DFT results

compound	space group	method	remark	result
NaInI4	I-4, tetragonal	DFT (LDA)	doubtful: it relaxed to a cell whose proportions differ from the given one's by over 8%	harmonic mean of the directional hole effective masses 0.835 m0
ScGa2AlN4	P3m1	DFT (r2SCAN)	-	harmonic mean of the directional hole effective masses 0.621 m0
Al2Te2ClBr	Cm	r²SCAN+D3(BJ)	-	harmonic mean of the directional hole effective masses 0.467 m0
RbKBi2F8	C2/m	AM05	doubtful	harmonic mean of the directional hole effective masses 3.703 m0
Na2TlBiBr6	R3, rhombohedral	vdW-DF-C09	-	harmonic mean of the directional hole effective masses 1.038 m0
Sc2InAlN4	R-3m, rhombohedral	DFT-PBEsol	-	harmonic mean of the directional hole effective masses 0.627 m0; Hill shear modulus 123.7 GPa; VRH Young's modulus 311.0 GPa; single-crystal elastic constant C11 407.7 GPa; single-crystal elastic constant C12 134.2 GPa
LiZrIrSn	F-43m	DFT-PBEsol	-	harmonic mean of the directional hole effective masses 0.656 m0; Hill shear modulus 78.44 GPa; VRH Young's modulus 200.7 GPa; single-crystal elastic constant C11 219.6 GPa; single-crystal elastic constant C12 117.5 GPa
Ba2MgO2Cl2	C2/m, monoclinic	DFT-PBEsol	-	harmonic mean of the directional hole effective masses 2.150 m0; Hill shear modulus 19.61 GPa; VRH Young's modulus 50.44 GPa; Poisson's ratio (Hill) 0.286; polycrystalline longitudinal sound velocity 3.886 km/s
Ga2AlIn2N5	R3m	DFT-PBEsol	-	harmonic mean of the directional hole effective masses 0.272 m0; Hill shear modulus 75.02 GPa; VRH Young's modulus 195.1 GPa; single-crystal elastic constant C11 279.1 GPa; single-crystal elastic constant C12 103.7 GPa
Cd4MgSeTe4	I-4m2, tetragonal	SOGGA	-	harmonic mean of the directional hole effective masses 0.208 m0
Ba3InO4F	I4/mcm, tetragonal	DFT (r2SCAN)	doubtful	harmonic mean of the directional hole effective masses 2.437 m0
CoIrSb2Te2	P2_1, monoclinic	LDA+U	doubtful: the gap is so narrow that the bands may be inverted	harmonic mean of the directional hole effective masses 0.231 m0
Lu2HfZrN2O4	C2, monoclinic	r²SCAN+D3(BJ)	-	harmonic mean of the directional hole effective masses 1.039 m0
BeZnTe2	P3m1, trigonal	DFT-PBEsol	-	harmonic mean of the directional hole effective masses 0.300 m0; Hill shear modulus 29.97 GPa; VRH Young's modulus 75.97 GPa; single-crystal elastic constant C11 95.18 GPa; single-crystal elastic constant C12 35.97 GPa
Cs2AuCl	Fm-3m	EV93	-	harmonic mean of the directional hole effective masses 2.501 m0
Cs2KRbCa4Sb4	I4mm, tetragonal	SCAN+rVV10	doubtful	harmonic mean of the directional hole effective masses 1.092 m0